Cu diffusion along the Σ5 (310)[001] symmetric tilt grain boundary in fcc Ir was studied in RPBE (remark: the same calculation in r2SCAN missed its lab check), where its relative energy of substitutional Cu, referenced to the most stable Cu state there equals 0.00 eV, its energy of the Cu–vacancy complex on Ir sites above the most stable Cu configuration there equals 1.23 eV and its energy of interstitial or interstitialcy Cu above the most favourable Cu configuration there equals 0.58 eV.